Crystal & Space group & System & Functional & Remark & Specific surface energy [J/m²] \\
\hline
Cd2Ta2O7 & Fd-3m & (110) surface & r2SCAN & - & 1.27 \\
Ru7IrO16 & Immm & (114) surface & r2SCAN & - & 1.63 \\
YHf$_2$ZrN$_5$ (130) surface & No. 63 & - & r2SCAN & - & 1.59 \\
TiIr (001) surface & No. 63 & - & r2SCAN & - & 2.40 \\
ZrBS (010) surface & No. 63 & - & r2SCAN+rVV10 & - & 0.30 \\
BaNd2S4 & Pnma & (302) surface & r2SCAN+rVV10 & - & 0.83 \\
Ca$_7$Ta$_{16}$TeO$_{48}$ (001) surface & No. 121 & - & r2SCAN & may be polar & 1.10 \\
(NH4)3KSn4F12 & P1 & (001) surface & r2SCAN & - & 0.12 \\
Si2BP & I-42d & (213) surface & r2SCAN & may be polar & 1.86 \\
B4AsP3 & P-43m & (311) surface & r2SCAN+rVV10 & may be polar & 2.41 \\
MgGa2O4 & P4122 & (210) surface & r2SCAN & - & 1.65 \\
CsTlF$_3$ (111) surface & No. 225 & same facet, different termination & r2SCAN+rVV10 & may be polar & 0.47 \\
Co$_8$Si (211) surface & No. 139 & - & r2SCAN & - & 2.42 \\
LiNiIn2 & Fm-3m & (331) surface, no spin & r2SCAN+rVV10 & - & 1.03 \\
Ti$_4$Os$_5$Ge (510) surface & No. 12 & - & r2SCAN & - & 2.94 \\
Li$_2$BaMg$_2$Si$_2$ (01-12) surface & No. 166 & - & r2SCAN+rVV10 & - & 0.81 \\
Hf$_3$Zr$_3$O$_{10}$Se$_2$ (100) surface & No. 7 & - & r2SCAN+rVV10 & - & 0.33 \\
perovskite NdCuO3 & Pnma & (121) surface, another cut & r2SCAN & - & 1.42 \\
Cs$_4$Li$_4$Cu$_2$Ga$_2$Se$_5$S$_3$ (210) surface & No. 5 & - & r2SCAN & may be polar & 0.33 \\
LaYO$_3$ (11-20) surface & No. 148 & - & r2SCAN & - & 1.07 \\
Li9MgIrPd7In6 & P2 & (22-1) surface & r2SCAN+rVV10 & - & 1.15 \\
Nb$_4$Os$_4$SnSb$_3$ (100) surface & No. 215 & - & r2SCAN & - & 2.22 \\
Na$_2$AgZn$_2$TaO$_6$ (110) surface & No. 12 & - & r2SCAN & - & 0.82 \\
YRu$_5$Al$_7$ (001) surface & No. 44 & - & PBEsol & - & 1.81 \\